Computed values

| compound | symmetry | system | theory | remark | result |
|---|---|---|---|---|---|
| titanium aluminum carbide (Ti2AlC) | No. 194 | interstitial O diffusion, in the fastest direction, within the (001) plane | r2SCAN + harmonic transition-state theory | not checked against measurements; one saddle of the network is mostly a move of host atoms, with an assumed prefactor; reaching this path from the most stable site may cost more | log10 of the diffusivity in m²/s (100 °C) -25.3; log10 of the diffusivity in m²/s (400 °C) -16.6; log10 of the diffusivity in m²/s (800 °C) -12.6; activation energy of diffusion (Arrhenius slope at 400 °C) 1.45 eV; log10 of the diffusion prefactor D0 in m²/s (400 °C) -5.8 |
| TaC | Fm-3m | Cl migration by the interstitial mechanism, at rest Cl takes a site of C and pushes that atom out | r2SCAN+rVV10 + harmonic transition-state theory on rescaled r2SCAN geometries and vibrations | not checked against measurements; the small cell strains the interstitial, raising its energy; the small cell strains the saddle, raising its energy; a lower path may have been missed; most of the impurity would be trapped at vacancies, so a measured diffusivity would be lower | log10 of the diffusivity in m²/s (100 °C) -56.5; log10 of the diffusivity in m²/s (400 °C) -34.6; log10 of the diffusivity in m²/s (800 °C) -24.5; activation energy of diffusion (Arrhenius slope at 400 °C) 3.63 eV; log10 of the diffusion prefactor D0 in m²/s (400 °C) -7.4 |
| titanium trialuminide | No. 139 | interstitial O diffusion, in the fastest direction, nearly isotropic | r2SCAN+rVV10 + harmonic transition-state theory on rescaled r2SCAN geometries and vibrations | not checked against measurements | log10 of the diffusivity in m²/s (100 °C) -11.2; log10 of the diffusivity in m²/s (400 °C) -9.3; log10 of the diffusivity in m²/s (800 °C) -8.2; activation energy of diffusion (Arrhenius slope at 400 °C) 0.35 eV; log10 of the diffusion prefactor D0 in m²/s (400 °C) -6.6 |
| excess boron atom in a-MoN | - | mean over cells, no tunneling | PBEsol + harmonic transition-state theory on rescaled r2SCAN geometries and vibrations | not checked against measurements; the chain of hops may not join up in DFT; for H in metallic glasses such barriers are mostly above the measured ones; a learned potential made the glass; may be off by several orders of magnitude | log10 of the diffusivity in m²/s (25 °C) -51.3; log10 of the diffusivity in m²/s (100 °C) -42.3; log10 of the diffusivity in m²/s (400 °C) -26.4 |
| TiSi2 | Fddd | He migration by the interstitial mechanism, with a the shortest axis and c the longest, in the fastest direction, along [001] | PBEsol + harmonic transition-state theory on rescaled r2SCAN geometries and vibrations | not checked against measurements; most of the impurity would be trapped at vacancies, so a measured diffusivity would be lower | log10 of the diffusivity in m²/s (100 °C) -9.5; log10 of the diffusivity in m²/s (400 °C) -8.1; log10 of the diffusivity in m²/s (800 °C) -7.5; activation energy of diffusion (Arrhenius slope at 400 °C) 0.22 eV; log10 of the diffusion prefactor D0 in m²/s (400 °C) -6.5 |
| excess oxygen atom in a-Ta36Si14N50 | - | mean over cells, no tunneling | PBEsol + harmonic transition-state theory on rescaled r2SCAN geometries and vibrations | not checked against measurements; one hop may have a higher saddle; the chain of hops may not join up in DFT; the glass itself settled at a site, which makes this unsure; a cell of the glass isn't fully settled; leaves out a cell with no converged saddle; for H in metallic glasses such barriers are mostly above the measured ones; a learned potential made the glass; may be off by several orders of magnitude | log10 of the diffusivity in m²/s (25 °C) -50.2; log10 of the diffusivity in m²/s (100 °C) -41.5; log10 of the diffusivity in m²/s (400 °C) -25.9 |
| CuAl2 | I4/mcm | I migration by the interstitial mechanism, on the way I takes a site of Al and pushes that atom out, in the fastest direction, along [001] | r2SCAN + harmonic transition-state theory | not checked against measurements; the small cell strains the interstitial, raising its energy; the small cell strains the saddle, raising its energy; the whole cell distorts at a saddle, so it may depend much on the cell's size; one saddle of the network is mostly a move of host atoms, with an assumed prefactor; most of the impurity would be trapped at vacancies, so a measured diffusivity would be lower | log10 of the diffusivity in m²/s (100 °C) -15.8; log10 of the diffusivity in m²/s (400 °C) -12.1; log10 of the diffusivity in m²/s (800 °C) -10.3; activation energy of diffusion (Arrhenius slope at 400 °C) 0.62 eV; log10 of the diffusion prefactor D0 in m²/s (400 °C) -7.4 |
| Ni2Si | Pnma | F migration by the interstitial mechanism, in the fastest direction, along [010] | RPBE + harmonic transition-state theory on rescaled r2SCAN geometries and vibrations | not checked against measurements; most of the impurity would be trapped at vacancies, so a measured diffusivity would be lower | log10 of the diffusivity in m²/s (100 °C) -10.5; log10 of the diffusivity in m²/s (400 °C) -9.0; log10 of the diffusivity in m²/s (800 °C) -8.2; activation energy of diffusion (Arrhenius slope at 400 °C) 0.26 eV; log10 of the diffusion prefactor D0 in m²/s (400 °C) -7.0 |
| titanium(III) nitride | No. 225 | interstitial H diffusion, no tunneling | RPBE + harmonic transition-state theory on rescaled r2SCAN geometries and vibrations | not checked against measurements | log10 of the diffusivity in m²/s (100 °C) -10.5; log10 of the diffusivity in m²/s (400 °C) -8.7; log10 of the diffusivity in m²/s (800 °C) -8.0; activation energy of diffusion (Arrhenius slope at 400 °C) 0.28 eV; log10 of the diffusion prefactor D0 in m²/s (400 °C) -6.6 |
| Pd2Si | P-62m | H migration by the interstitial mechanism, no tunneling, in the slowest direction, along [001] | RPBE + harmonic transition-state theory on rescaled r2SCAN geometries and vibrations | not checked against measurements | log10 of the diffusivity in m²/s (100 °C) -12.5; log10 of the diffusivity in m²/s (400 °C) -10.0; log10 of the diffusivity in m²/s (800 °C) -8.9; activation energy of diffusion (Arrhenius slope at 400 °C) 0.41 eV; log10 of the diffusion prefactor D0 in m²/s (400 °C) -6.9 |
| titanium monosilicide | No. 62 | interstitial O diffusion, in the fastest direction, along [010] | r2SCAN + harmonic transition-state theory | not checked against measurements; most of the impurity would be trapped at vacancies, so a measured diffusivity would be lower | log10 of the diffusivity in m²/s (100 °C) -15.5; log10 of the diffusivity in m²/s (400 °C) -11.5; log10 of the diffusivity in m²/s (800 °C) -9.7; activation energy of diffusion (Arrhenius slope at 400 °C) 0.65 eV; log10 of the diffusion prefactor D0 in m²/s (400 °C) -6.7 |
| an extra H atom in amorphous Pd78Cu6Si16 | - | mean over cells, no tunneling | RPBE + harmonic transition-state theory on rescaled r2SCAN geometries and vibrations | the same calculation in r2SCAN missed its lab check on diffusion barriers; for H in metallic glasses such barriers are mostly above the measured ones; leaves out a cell whose lowest site has an imaginary mode; a learned potential made the glass; may be off by several orders of magnitude | log10 of the diffusivity in m²/s (25 °C) -12.6; log10 of the diffusivity in m²/s (100 °C) -11.4; log10 of the diffusivity in m²/s (400 °C) -9.3 |
| tantalum(III) nitride | No. 189 | interstitial O diffusion, on the way O takes a site of N and pushes that atom out, in the slowest direction, within the (001) plane | r2SCAN + harmonic transition-state theory | not checked against measurements; a lower path may have been missed | log10 of the diffusivity in m²/s (100 °C) -72.8; log10 of the diffusivity in m²/s (400 °C) -42.9; log10 of the diffusivity in m²/s (800 °C) -29.0; activation energy of diffusion (Arrhenius slope at 400 °C) 4.98 eV; log10 of the diffusion prefactor D0 in m²/s (400 °C) -5.6 |
| vanadium(III) nitride | No. 187 | interstitial H diffusion, no tunneling, in the slowest direction, within the (001) plane | r2SCAN + harmonic transition-state theory | not checked against measurements | log10 of the diffusivity in m²/s (100 °C) -30.8; log10 of the diffusivity in m²/s (400 °C) -19.5; log10 of the diffusivity in m²/s (800 °C) -14.3; activation energy of diffusion (Arrhenius slope at 400 °C) 1.87 eV; log10 of the diffusion prefactor D0 in m²/s (400 °C) -5.5 |
| TiAl | P4/mmm | F migration by the interstitial mechanism, in the slowest direction, within the (001) plane | r2SCAN + harmonic transition-state theory | not checked against measurements; run without spin, though r2SCAN would give the crystal moments | log10 of the diffusivity in m²/s (100 °C) -16.0; log10 of the diffusivity in m²/s (400 °C) -11.8; log10 of the diffusivity in m²/s (800 °C) -9.8; activation energy of diffusion (Arrhenius slope at 400 °C) 0.70 eV; log10 of the diffusion prefactor D0 in m²/s (400 °C) -6.5 |
| Ta2N | P-31m | F migration by the interstitial mechanism, in the slowest direction, along [001] | PBEsol + harmonic transition-state theory on rescaled r2SCAN geometries and vibrations | not checked against measurements; most of the impurity would be trapped at vacancies, so a measured diffusivity would be lower; reaching this path from the most stable site may cost more | log10 of the diffusivity in m²/s (100 °C) -23.0; log10 of the diffusivity in m²/s (400 °C) -15.5; log10 of the diffusivity in m²/s (800 °C) -12.1; activation energy of diffusion (Arrhenius slope at 400 °C) 1.24 eV; log10 of the diffusion prefactor D0 in m²/s (400 °C) -6.2 |
| V | Im-3m | H migration by the interstitial mechanism, no tunneling | r2SCAN + harmonic transition-state theory | this method missed its lab check on activation energies; run without spin, though r2SCAN would give the crystal moments; rough, as the barrier is comparable to kT | log10 of the diffusivity in m²/s (100 °C) -7.9; log10 of the diffusivity in m²/s (400 °C) -7.4; log10 of the diffusivity in m²/s (800 °C) -7.1; activation energy of diffusion (Arrhenius slope at 400 °C) 0.09 eV; log10 of the diffusion prefactor D0 in m²/s (400 °C) -6.7 |
| trimolybdenum silicide | No. 223 | interstitial O diffusion | r2SCAN + harmonic transition-state theory | not checked against measurements | log10 of the diffusivity in m²/s (100 °C) -18.1; log10 of the diffusivity in m²/s (400 °C) -13.0; log10 of the diffusivity in m²/s (800 °C) -10.6; activation energy of diffusion (Arrhenius slope at 400 °C) 0.85 eV; log10 of the diffusion prefactor D0 in m²/s (400 °C) -6.6 |
| an extra O atom in amorphous Al60Ti40 | - | mean over cells, no tunneling | PBEsol + harmonic transition-state theory on rescaled r2SCAN geometries and vibrations | not checked against measurements; for H in metallic glasses such barriers are mostly above the measured ones; a learned potential made the glass; may be off by several orders of magnitude | log10 of the diffusivity in m²/s (25 °C) -37.2; log10 of the diffusivity in m²/s (100 °C) -31.1; log10 of the diffusivity in m²/s (400 °C) -20.2 |
| scandium trialuminide | No. 221 | interstitial C diffusion | r2SCAN + harmonic transition-state theory | not checked against measurements | log10 of the diffusivity in m²/s (100 °C) -31.8; log10 of the diffusivity in m²/s (400 °C) -20.1; log10 of the diffusivity in m²/s (800 °C) -14.6; activation energy of diffusion (Arrhenius slope at 400 °C) 1.95 eV; log10 of the diffusion prefactor D0 in m²/s (400 °C) -5.4 |
| wolfram | No. 229 | interstitial N diffusion | r2SCAN+rVV10 + harmonic transition-state theory on rescaled r2SCAN geometries and vibrations | the same calculation in r2SCAN missed its lab check on diffusivities | log10 of the diffusivity in m²/s (100 °C) -18.7; log10 of the diffusivity in m²/s (400 °C) -13.4; log10 of the diffusivity in m²/s (800 °C) -11.0; activation energy of diffusion (Arrhenius slope at 400 °C) 0.87 eV; log10 of the diffusion prefactor D0 in m²/s (400 °C) -6.9 |
| NiSi | Pnma | N migration by the interstitial mechanism, in the slowest direction, along [010] | r2SCAN+rVV10 + harmonic transition-state theory on rescaled r2SCAN geometries and vibrations | not checked against measurements; one hop wasn't confirmed by a DFT saddle, so a barrier may be higher; reaching this path from the most stable site may cost more | log10 of the diffusivity in m²/s (100 °C) -21.4; log10 of the diffusivity in m²/s (400 °C) -14.7; log10 of the diffusivity in m²/s (800 °C) -11.5; activation energy of diffusion (Arrhenius slope at 400 °C) 1.13 eV; log10 of the diffusion prefactor D0 in m²/s (400 °C) -6.2 |
| cobalt monosilicide | No. 198 | interstitial F diffusion | PBEsol + harmonic transition-state theory on rescaled r2SCAN geometries and vibrations | not checked against measurements; most of the impurity would be trapped at vacancies, so a measured diffusivity would be lower | log10 of the diffusivity in m²/s (100 °C) -13.5; log10 of the diffusivity in m²/s (400 °C) -10.4; log10 of the diffusivity in m²/s (800 °C) -8.9; activation energy of diffusion (Arrhenius slope at 400 °C) 0.53 eV; log10 of the diffusion prefactor D0 in m²/s (400 °C) -6.5 |
| intermetallic IrAl | No. 221 | interstitial P diffusion | r2SCAN+rVV10 + harmonic transition-state theory on rescaled r2SCAN geometries and vibrations | not checked against measurements; the real crystal is probably full of vacancies, unlike this ideal one; the small cell strains the interstitial, raising its energy; the small cell strains the saddle, raising its energy; most of the impurity would be trapped at vacancies, so a measured diffusivity would be lower | log10 of the diffusivity in m²/s (100 °C) -15.4; log10 of the diffusivity in m²/s (400 °C) -11.6; log10 of the diffusivity in m²/s (800 °C) -9.8; activation energy of diffusion (Arrhenius slope at 400 °C) 0.63 eV; log10 of the diffusion prefactor D0 in m²/s (400 °C) -6.9 |
| elemental rhodium | No. 225 | interstitial P diffusion | r2SCAN+rVV10 + harmonic transition-state theory on rescaled r2SCAN geometries and vibrations | not checked against measurements; the small cell strains the saddle, raising its energy; most of the impurity would be trapped at vacancies, so a measured diffusivity would be lower | log10 of the diffusivity in m²/s (100 °C) -35.4; log10 of the diffusivity in m²/s (400 °C) -22.3; log10 of the diffusivity in m²/s (800 °C) -16.3; activation energy of diffusion (Arrhenius slope at 400 °C) 2.17 eV; log10 of the diffusion prefactor D0 in m²/s (400 °C) -6.1 |
| zirconium(III) nitride | No. 225 | interstitial F diffusion | PBEsol + harmonic transition-state theory on rescaled r2SCAN geometries and vibrations | not checked against measurements | log10 of the diffusivity in m²/s (100 °C) -31.6; log10 of the diffusivity in m²/s (400 °C) -20.3; log10 of the diffusivity in m²/s (800 °C) -15.0; activation energy of diffusion (Arrhenius slope at 400 °C) 1.88 eV; log10 of the diffusion prefactor D0 in m²/s (400 °C) -6.2 |
| copper | No. 225 | interstitial He diffusion | RPBE + harmonic transition-state theory on rescaled r2SCAN geometries and vibrations | not checked against measurements; rough, as the barrier is comparable to kT; most of the impurity would be trapped at vacancies, so a measured diffusivity would be lower | log10 of the diffusivity in m²/s (100 °C) -7.4; log10 of the diffusivity in m²/s (400 °C) -7.1; log10 of the diffusivity in m²/s (800 °C) -6.9; activation energy of diffusion (Arrhenius slope at 400 °C) 0.05 eV; log10 of the diffusion prefactor D0 in m²/s (400 °C) -6.7 |
| titanium aluminum nitride (TiAlN2) | No. 141 | interstitial F diffusion, at rest F takes a site of N and pushes that atom out, in the fastest direction, along [001] | r2SCAN + harmonic transition-state theory | not checked against measurements; most of the impurity would be trapped at vacancies, so a measured diffusivity would be lower; reaching this path from the most stable site may cost more | log10 of the diffusivity in m²/s (100 °C) -19.4; log10 of the diffusivity in m²/s (400 °C) -13.8; log10 of the diffusivity in m²/s (800 °C) -11.2; activation energy of diffusion (Arrhenius slope at 400 °C) 0.93 eV; log10 of the diffusion prefactor D0 in m²/s (400 °C) -6.9 |
| Ru2Al3 | I4/mmm | F migration by the interstitial mechanism, in the fastest direction, within the (001) plane | RPBE + harmonic transition-state theory on rescaled r2SCAN geometries and vibrations | not checked against measurements; the barrier differs much at the rougher settings that chose the path; most of the impurity would be trapped at vacancies, so a measured diffusivity would be lower | log10 of the diffusivity in m²/s (100 °C) -14.6; log10 of the diffusivity in m²/s (400 °C) -11.4; log10 of the diffusivity in m²/s (800 °C) -9.9; activation energy of diffusion (Arrhenius slope at 400 °C) 0.53 eV; log10 of the diffusion prefactor D0 in m²/s (400 °C) -7.4 |
| excess chlorine atom in a-Ta2N | - | mean over cells, no tunneling | PBEsol + harmonic transition-state theory on rescaled r2SCAN geometries and vibrations | not checked against measurements; the glass itself settled at a site, which makes this unsure; a saddle's energy may be too low, if the glass itself settled; a most stable site has a host atom moved to another place, and a lower one may have been missed; an unconverged hop may be higher; a cell of the glass isn't fully settled; for H in metallic glasses such barriers are mostly above the measured ones; a learned potential made the glass; may be off by several orders of magnitude | log10 of the diffusivity in m²/s (25 °C) -63.7; log10 of the diffusivity in m²/s (100 °C) -52.3; log10 of the diffusivity in m²/s (400 °C) -32.2 |
| aluminium | No. 225 | interstitial H diffusion, no tunneling | r2SCAN + harmonic transition-state theory | this method missed its lab check on activation energies | log10 of the diffusivity in m²/s (100 °C) -9.1; log10 of the diffusivity in m²/s (400 °C) -7.9; log10 of the diffusivity in m²/s (800 °C) -7.4; activation energy of diffusion (Arrhenius slope at 400 °C) 0.19 eV; log10 of the diffusion prefactor D0 in m²/s (400 °C) -6.5 |
| elemental ruthenium | No. 194 | interstitial F diffusion, in the slowest direction, within the (001) plane | r2SCAN+rVV10 + harmonic transition-state theory on rescaled r2SCAN geometries and vibrations | not checked against measurements; most of the impurity would be trapped at vacancies, so a measured diffusivity would be lower; reaching this path from the most stable site may cost more | log10 of the diffusivity in m²/s (100 °C) -19.3; log10 of the diffusivity in m²/s (400 °C) -13.6; log10 of the diffusivity in m²/s (800 °C) -10.9; activation energy of diffusion (Arrhenius slope at 400 °C) 0.96 eV; log10 of the diffusion prefactor D0 in m²/s (400 °C) -6.4 |